DFT results

With scalar-relativistic PBE0, we obtain for the Nb + Cd system (two neutral atoms in free space) (lowest electronic state obtained, classical binary collision, repulsive part of the potential only, energy in the centre-of-mass frame) (remark: not checked against measurements) a momentum-transfer cross section (at 100 eV) of 5.07 Å², a momentum-transfer cross section (at 300 eV) of 3.19 Å², a momentum-transfer cross section (at 1000 eV) of 1.82 Å² and a momentum-transfer cross section (at 3000 eV) of 0.982 Å².
Calculations on the Kr + Ru system (two neutral atoms in free space) (lowest electronic state obtained, classical binary collision, repulsive part of the potential only, energy in the centre-of-mass frame) with scalar-relativistic MP2 (remark: not checked against measurements; less sure, as one determinant describes the pair poorly) yield a momentum-transfer cross section (at 100 eV) of 4.65 Å², a momentum-transfer cross section (at 300 eV) of 3.00 Å², a momentum-transfer cross section (at 1000 eV) of 1.64 Å² and a momentum-transfer cross section (at 3000 eV) of 0.857 Å².
Calculations on an isolated pair of neutral Br and Ir atoms (lowest electronic state found, classical scattering by the repulsive part of the potential, by centre-of-mass energy) with scalar-relativistic LDA (remark: not checked against measurements) yield a momentum-transfer cross section (at 100 eV) of 4.75 Å², a momentum-transfer cross section (at 300 eV) of 3.17 Å², a momentum-transfer cross section (at 1000 eV) of 1.81 Å² and a momentum-transfer cross section (at 3000 eV) of 1.00 Å².
With scalar-relativistic ωB97M-V, we obtain for the Cl + Ni system (two neutral atoms in free space) (lowest electronic state obtained, classical binary collision, repulsive part of the potential only, energy in the centre-of-mass frame) (remark: not checked against measurements) a momentum-transfer cross section (at 100 eV) of 2.92 Å², a momentum-transfer cross section (at 300 eV) of 1.77 Å², a momentum-transfer cross section (at 1000 eV) of 0.947 Å² and a momentum-transfer cross section (at 3000 eV) of 0.449 Å².